{"formula": "cubic LaAl2", "sg": "Fd-3m", "case": "randomly placed Al atoms on La sites, 5.9 per 100 lattice sites, or 18% of the La sites", "xc": "r2SCAN on PBEsol geometries", "approximate relative contribution of lanthanum to the PDOS at EF [%]": 66, "approximate relative contribution of aluminum to the PDOS at EF [%]": 34}
{"formula": "W30Si45C25 (amorphous)", "case": "melt-quenched", "xc": "r2SCAN on PBEsol geometries", "remark": "some light atoms bonded to each other; a learned potential made the glass", "approximate fraction of the projected DOS at the Fermi energy on W atoms [%]": 78, "approximate fraction of the projected DOS at the Fermi energy on Si atoms [%]": 14, "approximate fraction of the projected DOS at the Fermi energy on C atoms [%]": 9}
{"formula": "CuAl2", "sg": "I4/mcm", "case": "randomly placed Ir atoms on Cu sites, 2.9 per 100 lattice sites, or 9% of the Cu sites", "xc": "r2SCAN on PBEsol geometries", "approximate relative contribution of copper to the PDOS at EF [%]": 48, "approximate relative contribution of aluminum to the PDOS at EF [%]": 42, "approximate relative contribution of iridium to the PDOS at EF [%]": 10}
{"formula": "cubic CoSi2", "sg": "Fm-3m", "case": "randomly placed Ag atoms on Co sites, 2.9 per 100 lattice sites, or 9% of the Co sites", "xc": "r2SCAN on PBEsol geometries", "approximate relative contribution of cobalt to the PDOS at EF [%]": 74, "approximate relative contribution of silicon to the PDOS at EF [%]": 23, "approximate relative contribution of silver to the PDOS at EF [%]": 3}
{"formula": "TiSi2", "sg": "Fddd", "case": "randomly placed Sn atoms on Si sites, 2.9 per 100 lattice sites, or 4% of the Si sites", "xc": "r2SCAN on PBEsol geometries", "approximate relative contribution of titanium to the PDOS at EF [%]": 81, "approximate relative contribution of silicon to the PDOS at EF [%]": 16, "approximate relative contribution of tin to the PDOS at EF [%]": 2}
{"formula": "cubic Mo", "sg": "Im-3m", "case": "randomly placed Ar atoms on Mo sites, 6.0 per 100 lattice sites", "xc": "r2SCAN on PBEsol geometries", "approximate relative contribution of molybdenum to the PDOS at EF [%]": 98, "approximate relative contribution of argon to the PDOS at EF [%]": 2}